{"formula": "Ti3TaSi4", "sg": "Pmmm", "case": "+1.5% biaxial strain in the (001) plane", "xc": "PBEsol", "cell volume per atom [Å3/atom]": 14.7}
{"formula": "WTiO5", "sg": "Amm2", "xc": "MACE-MPA-0 (machine-learned potential)", "cell volume per atom [Å3/atom]": 13.6}
{"formula": "Sn2ZrBa3O9", "sg": "P4/mmm", "xc": "r²SCAN", "cell volume per atom [Å3/atom]": 14.4}
{"formula": "SnGa", "sg": "R-3m", "xc": "PBE", "cell volume per atom [Å3/atom]": 24.1}